cubic Y2O3 (space group Ia-3), missing O atom (v_O), charge -1, spin 1/2, about C1 symmetry, nucleus: Y with 6 O at 2.24 to 2.38 Å, 3.9 Å from the atom with the most spin | HSE06 (remark: hardly checked against measurements for such a metal; the orbital term is left out, and may be large; the isotropic part lacks core polarization) | ⁸⁹Y isotropic hyperfine coupling constant: -10.7 MHz | Y-89 axial HFCC b (A∥ = a_iso + 2b): -1.75 MHz
alpha-quartz SiO2 (space group P3_221), Y substituting for Si (Y_Si), charge +1, spin 1, about C1 symmetry, nucleus: Y with 7 O at 1.99 to 2.74 Å, part of the defect, 3.24 Å from the atom with the most spin | HSE06 (remark: a lower, rearranged state exists; the isotropic part lacks core polarization) | ⁸⁹Y isotropic hyperfine coupling constant: 3.13 MHz | Y-89 axial HFCC b (A∥ = a_iso + 2b): -0.08 MHz
monoclinic HfO2 (space group P2_1/c), Y–vacancy defect pair (Y_Hf–v_O), charge 0, spin 1/2, on the O site with 3 Hf at a mean 2.08 Å, about C1 symmetry, nucleus: Y with 6 O at 2.14 to 2.29 Å, part of the defect, 4.03 Å from the atom with the most spin | HSE06 (remark: hardly checked against measurements for such a metal; the isotropic part lacks core polarization) | ⁸⁹Y isotropic hyperfine coupling constant: -46.1 MHz | Y-89 axial HFCC b (A∥ = a_iso + 2b): -4.65 MHz